HSE06 gives hexagonal In₂Ni₃Ge [P6/mmm, No. 191] a density of states within about 0.2 eV of the Fermi energy of 0.383 states/eV per atom.

Stillinger-Weber (force field) predicts that tetragonal Cd₄SSeTe₂ [P4̄2m, No. 111] has a bulk modulus of 48 GPa.

r²SCAN gives orthorhombic ZnCuPt₂ [Pmmm, No. 47] a mean atomic volume of 13.8 Å^3/atom.

LDA gives L12 Ni₃Ge (+0.8% uniaxial strain along [111]) a density of states within about 0.2 eV of the Fermi energy of 0.562 states/eV per atom, a ⟨vF⟩ of 1.470 10⁵ m/s, a ΔE vs. the undeformed cell of 0.634 meV/atom and an axial stress under uniaxial loading (tensile positive) of 2.510 GPa.